Computed values

formula & functional & remark & result \\
\hline
Fm3̄m lithium hydride (100) covered by P3̄m1 CaMg₂As₂(101̄1) & r²SCAN+rVV10 & - & interfacial work of separation 0.461 J m-2; shortest interatomic distance across the interface 1.98 angstrom; interface dipole potential step ΔV 0.597 eV \\
F4̄3m aluminum phosphide (110)/R3̄m GST124(0001) interface & r²SCAN+rVV10 with HSE06 band edges & - & valence band step from the substrate to the film -0.797 eV; conduction band step from the substrate to the film 1.24 eV \\
F-43m TiPtSn(110) on P-43m Cu3VS4(110) & r²SCAN+rVV10 with HSE06 band edges & - & valence band step from the substrate to the film 0.724 eV; conduction band step from the substrate to the film -0.0719 eV \\
P63/mmc Zr(10-10) on Cmcm TiSi2(010) & r²SCAN+rVV10 & - & interfacial work of separation 4.58 J m-2; shortest interatomic distance across the interface 2.67 angstrom; work function of the film minus that of the substrate -1.43 eV \\
Pnnm ruthenium diarsenide (010) covered by R3̄ CaSnF₆(011̄2) & r²SCAN+rVV10 & - & interfacial work of separation 0.610 J m-2; shortest interatomic distance across the interface 2.32 angstrom; interface dipole potential step ΔV 0.371 eV \\
P4/mmm Ca₃BN₃(110)/Fm3̄m rubidium selenide (111) interface & r²SCAN+rVV10 with HSE06 band edges & - & valence band step from the substrate to the film 1.97 eV; conduction band step from the substrate to the film 0.629 eV \\
F4̄3m cadmium selenide (110)/Immm K₂PtS₂(011) interface & r²SCAN+rVV10 with HSE06 band edges & - & valence band step from the substrate to the film -0.646 eV; conduction band step from the substrate to the film -1.66 eV \\
I4/m Nb4N5(001) on P4/nmm Ta2Se(001) & r²SCAN+rVV10 & - & interfacial work of separation 0.740 J m-2; shortest interatomic distance across the interface 3.07 angstrom; work function of the film minus that of the substrate -0.698 eV \\
I41/a CaZnF4(001) on Pm-3m Sr3BiN(100) & r²SCAN+rVV10 & - & interfacial work of separation 1.32 J m-2; shortest interatomic distance across the interface 1.85 angstrom; interface dipole potential step ΔV 0.817 eV \\
Pm-3m CsBr(110) on P21/m TiS3(001) & r²SCAN+rVV10 & - & interfacial work of separation 0.299 J m-2; shortest interatomic distance across the interface 3.66 angstrom; interface dipole potential step ΔV -0.192 eV \\
a-HfO₂ with a TiTl metal gate & DFT-r2SCAN & a learned potential made the glass & Φm of the separated electrode 3.60 eV; work of separation W_sep without relaxation 1.25 J m-2 \\
P6₃/mmc tungsten disulfide (0001)/R3̄m NaInSe₂(011̄2) interface, fit 2 & r²SCAN+rVV10 with HSE06 band edges & - & valence band step from the substrate to the film 1.21 eV; conduction band step from the substrate to the film 0.937 eV \\
Fm-3m Al(110) on P61 In2Se3(10-10) & r²SCAN+rVV10 with HSE06 band edges & this method failed a lab check: a barrier's change between two metals on one substrate & electron barrier height 0.330 eV; hole barrier height 1.53 eV \\
Fm-3m ScS(100) on I-42d SiO2(001), fit 2 & r²SCAN+rVV10 & - & shortest interatomic distance across the interface 1.88 angstrom \\
P6₃/mmc Ta₃AlC₂(0001) covered by Pnma Ru₄Si₃(001), fit 2 & r²SCAN+rVV10 & - & interfacial work of separation 4.94 J m-2; shortest interatomic distance across the interface 2.50 angstrom; work function of the film minus that of the substrate -0.472 eV \\
P4₂/mnm tin dioxide (100) covered by Fm3̄m rubidium hydride (100) & r²SCAN+rVV10 & - & interfacial work of separation 0.340 J m-2; shortest interatomic distance across the interface 2.82 angstrom; interface dipole potential step ΔV -2.20 eV \\